ensemble Monte Carlo (on r2SCAN's valleys corrected by HSE06) run on MgZn2N2 [I-4m2] finished: (v_peak − vd(2E_peak))/v_peak for electrons = 36 %, maximum electron drift velocity = 2.43 10⁷ cm/s, electric field to reach 90% of the maximum electron drift velocity = 120 kV/cm, μe along the field (Monte Carlo) = 600 cm² V⁻¹ s⁻¹, threshold field Eth for peak electron velocity = 160 kV/cm, ensemble-averaged electron energy at a field strength of 300 kV/cm = 1.117 eV
r²SCAN run on magnesium copper tin germanide (Mg₄Cu₄Sn₃Ge) [P-43m] finished: calculated Eg = 0.00 eV
r2SCAN+U run on lutetium molybdenum oxide (LuMo₂O₆) [Pna2₁] finished: mass density = 7.25 g cm⁻³, decomposition energy (negative if stable) = 56 meV per atom
r2SCAN+rVV10 run on B₂AsP [P-4m2] finished: modulus of rigidity = 154 GPa, Young's modulus (Y) = 349 GPa
HSE06, on the structure from r2SCAN+rVV10 run on SnO (tin monoxide) [Pmn2₁] finished: ε∞ (HSE06) = 6.12
rev-vdW-DF2 run on SbAs₇Cl₂₀ [P1] finished: calculated Eg = 1.53 eV
r²SCAN run on Li-Mg-Cu-Ga compound LiMgCuGa [F-43m] finished: mass density = 4.77 g cm⁻³, decomposition energy (negative if stable) = 27 meV per atom, cohesive energy (E_coh) = 2.75 eV per atom, total DOS at the Fermi energy = 0.22 per eV per atom
derived from AMSET without the carriers' screening of phonons (r2SCAN's bands fitted to HSE06's, with spin-orbit coupling), and from the phonons' Boltzmann equation (r2SCAN) run on silver cadmium tin selenide (Ag₂CdSnSe₄) [Pc] finished: ZT_max (p-type, T = 300 K, calculated κph) = 0.26
r2SCAN+rVV10 run on lead selenide (Pb₂Se₁₁) [P2₁2₁2] finished: ΔHf = -0.18 eV per atom
r²SCAN run on KOCN [R3m] finished: volume per atom = 19.8 Å³/atom
r²SCAN run on HgCdI₄ (cadmium tetraiodomercurate) [P-1] finished: mass density = 5.66 g cm⁻³, decomposition energy (negative if stable) = 21 meV per atom, cohesive energy (E_coh) = 1.62 eV per atom
r2SCAN+rVV10 run on lithium lutetium magnesium phosphide (Li₄LuMgP₃) [R3m] finished: calculated smallest direct band-gap energy Eg,dir = 1.87 eV